Calculated properties

DFT-LDA run on cubic YAg2Al (110) surface (space group Fm-3m), 7.1 Å thick finished: work function = 3.57 eV
HSE12s run on tetragonal VSiSb (100) surface (space group P4/nmm), 5.3 Å thick finished: work function = 4.11 eV
GGA-PBEsol run on tetragonal TiTa2NbC4 (110) surface (space group P4mm), 8.8 Å thick (remark: doubtful) finished: work function = 3.66 eV
rev-vdW-DF2 run on OsOCl2 (space group Immm), sheet, 3 layers (remark: doubtful) finished: work function = 5.11 eV
GGA-PBEsol run on YAuAgIn, (110) thin film, slab thickness of about 10 Å finished: work function = 3.94 eV
DFT-LDA run on BaSr2Au6, (10-10) film, about 7 Å thick ({11-20} on the underlying hexagonal axes) finished: work function = 3.82 eV
GGA-PBEsol run on TaGeTe4, bismuth at the germanium position (BiGe) in a sheet, substitution level 1/6 (remark: doubtful) finished: work function = 4.47 eV
r²SCAN run on MnAu2Ag6 (space group C2/m), (100) surface, 11.7 Å film finished: work function = 4.10 eV
r²SCAN run on tetragonal Ag2Cu (101) surface (space group P4/nmm), 8.2 Å thick finished: work function = 4.30 eV
GGA-PBEsol run on V4AuAlC2 (space group P-6m2), (11-20) surface, 4.3 Å film finished: work function = 4.31 eV
r²SCAN run on CrP2, (100) thin film, ≈7 Å thick, Cr → Mo substitution at the outermost Cr sites finished: work function = 4.53 eV
PBEsol+D3(BJ) run on orthorhombic Au2In2Bi (100) surface (space group Cmc21), 6.4 Å thick (remark: doubtful) finished: work function = 4.17 eV